{"formula": "Mg₄Sc₃Ag(110)", "sg": "#123", "case": "12.3 Å film", "xc": "r2SCAN", "work function [eV]": 3.8}
{"formula": "L12 TaRh₃(111)", "case": "4.4 Å film", "xc": "PET-OMAD-S (machine-learned potential)", "surface energy [J/m²]": 2.3}
{"formula": "cubic HfV₂O₇", "sg": "#205", "case": "Sb at the Hf position, 1 in 4", "xc": "r²SCAN+rVV10", "net spin moment of the cell [μB]": 0.925, "largest spin moment on one atom [μB]": 0.107}
{"formula": "Nb₂Mo₂CN₃(110)", "sg": "#10", "case": "7.6 Å film", "xc": "PBEsol", "surface energy [J/m²]": 2.6}